First-principles data

wurtzite AlN co-doped with Be (8.33% of cation sites) and Sn (8.33% of cation sites) (stress-free, Al40Be4Sn4N48 SQS supercell, one configuration) was studied in r²SCAN+rVV10, where its mean Bader charge of Al equals 2.50 e, its mean Bader charge of Be equals 1.73 e, its mean Bader charge of Sn equals 2.04 e and its mean Bader charge of N equals -2.40 e.